First-principles data

Q: What does RPBE on r2SCAN geometries give for In in solid solution in ZrB2 (#191) (Δμi ≤ 0 and vacancy E_f ≥ 0 as the only bounds on the rich limits, no limits from other compounds) (remark: not checked against measurements; may not be converged with the cell's size; this route is in doubt)?
A: The equilibrium activation energy for diffusion by the interstitial mechanism, relative to its most stable site (Zr-rich limit) is 9.92 eV and the equilibrium activation energy for diffusion by the interstitial mechanism, relative to its most stable site (B-rich limit) is 12.53 eV.

Q: What does RPBE on r2SCAN geometries give for Cd in solid solution in Ni2Si (#62) (Δμi ≤ 0 and vacancy E_f ≥ 0 as the only bounds on the rich limits, no limits from other compounds) (remark: not checked against measurements; the whole cell distorts, so it may depend on the cell's size; this route is in doubt)?
A: The equilibrium activation energy for diffusion by the interstitial mechanism, relative to its most stable site (Ni-rich limit) is 5.58 eV and the equilibrium activation energy for diffusion by the interstitial mechanism, relative to its most stable site (Si-rich limit) is 4.32 eV.

Q: What does DFT (r2SCAN) give for Pd in solid solution in ZrSi2 (#63) (Δμi ≤ 0 and vacancy E_f ≥ 0 as the only bounds on the rich limits, no limits from other compounds) (remark: not checked against measurements)?
A: The equilibrium activation energy for diffusion by the interstitial mechanism, relative to its most stable site (Zr-rich limit) is 3.66 eV and the equilibrium activation energy for diffusion by the interstitial mechanism, relative to its most stable site (Si-rich limit) is 2.87 eV.

Task: estimate the PBEsol on r2SCAN geometries result for Ir in solid solution in Ta2N (#162) (Δμi ≤ 0 and vacancy E_f ≥ 0 as the only bounds on the rich limits, no limits from other compounds) (remark: not checked against measurements; a lower, disordered structure isn't counted; this route is in doubt).
Answer: equilibrium activation energy for diffusion by the interstitial mechanism, relative to its most stable site (Ta-rich limit) 4.93 eV and equilibrium activation energy for diffusion by the interstitial mechanism, relative to its most stable site (N-rich limit) 6.52 eV